Calculated properties

compound; symmetry; case; theory; remark; result
InAlAs2; Cm; -; r2SCAN meta-GGA; -; formation energy -0.49 eV/atom
LiCoPO4; No. 82; (100)-oriented surface, film 11.9 angstroms in thickness; DFT (PBEsol); doubtful; surface energy σ 0.66 J m-2
HfZr2CN2; P-3m1; -; DFT-LDA; -; computed band gap Eg 0.00 eV
ordered K2Se0.5Te0.5; No. 166; -; DFT (PBEsol); -; lowest optical phonon frequency at Γ (imaginary shown as negative) 45.44 cm^-1